DFT results

Within r2SCAN + SOC, electrons in Al4Ga2O9 [P-3c1, No. 165] is found to have a Seebeck coefficient at 900 K (doping 1e+18 per cm³) of -513 μV/K, a Seebeck coefficient at 900 K (doping 1e+19 per cm³) of -317 μV/K and a Seebeck coefficient at 900 K (doping 1e+20 per cm³) of -138 μV/K.
Holes in Ba2LaS5Sn [Cmc21, No. 36] was studied in HSE06 + SOC, where its Seebeck coefficient at 900 K (doping 1e+18 per cm³) equals 4 μV/K, its Seebeck coefficient at 900 K (doping 1e+19 per cm³) equals 4 μV/K, its Seebeck coefficient at 900 K (doping 1e+20 per cm³) equals 3 μV/K and its Seebeck coefficient at 900 K (doping 1e+21 per cm³) equals -6 μV/K.
Within HSE06 + SOC, electrons in InO6WY [P42nm, No. 102] is found to have a Seebeck coefficient at 900 K (doping 1e+18 per cm³) of -760 μV/K, a Seebeck coefficient at 900 K (doping 1e+19 per cm³) of -562 μV/K, a Seebeck coefficient at 900 K (doping 1e+20 per cm³) of -363 μV/K and a Seebeck coefficient at 900 K (doping 1e+21 per cm³) of -165 μV/K.
Holes in CsHoS2 [R-3m, No. 166] was studied in hybrid DFT (HSE06), where its Seebeck coefficient at 900 K (doping 1e+18 per cm³) equals 746 μV/K, its Seebeck coefficient at 900 K (doping 1e+19 per cm³) equals 548 μV/K, its Seebeck coefficient at 900 K (doping 1e+20 per cm³) equals 353 μV/K and its Seebeck coefficient at 900 K (doping 1e+21 per cm³) equals 180 μV/K.
Within HSE06 + SOC, electrons in AuSe3SrY [P21/m, No. 11] is found to have a Seebeck coefficient at 900 K (doping 1e+18 per cm³) of -505 μV/K, a Seebeck coefficient at 900 K (doping 1e+19 per cm³) of -368 μV/K and a Seebeck coefficient at 900 K (doping 1e+20 per cm³) of -176 μV/K.
Within r2SCAN + SOC, holes in WO3 [Pnma] (remark: The undoped crystal's own electrons and holes change the coefficient by 10 μV/K or more up to 10¹⁹ per cm³ at 900 K, and the second set's often at heavier doping and lower temperature too. Those values hang on the gap, and on giving electrons and holes the same relaxation time. r2SCAN usually makes a gap too narrow. HSE06 gives these bands a gap of 1.95 eV) is found to have a Seebeck coefficient at 900 K (doping 1e+18 per cm³) of 161 μV/K, a Seebeck coefficient at 900 K (doping 1e+19 per cm³) of 688 μV/K, a Seebeck coefficient at 900 K (doping 1e+20 per cm³) of 504 μV/K and a Seebeck coefficient at 900 K (doping 1e+21 per cm³) of 306 μV/K.
Within r2SCAN + SOC, holes in holmium orthoarsenate [I41/amd, No. 141] is found to have a Seebeck coefficient at 900 K (doping 1e+18 per cm³) of 875 μV/K, a Seebeck coefficient at 900 K (doping 1e+19 per cm³) of 676 μV/K, a Seebeck coefficient at 900 K (doping 1e+20 per cm³) of 478 μV/K and a Seebeck coefficient at 900 K (doping 1e+21 per cm³) of 281 μV/K.
Electrons in silver(I) selenide [Pnma, No. 62] was studied in HSE06 + SOC, where its Seebeck coefficient at 900 K (doping 1e+18 per cm³) equals -27 μV/K, its Seebeck coefficient at 900 K (doping 1e+19 per cm³) equals -78 μV/K and its Seebeck coefficient at 900 K (doping 1e+20 per cm³) equals -113 μV/K.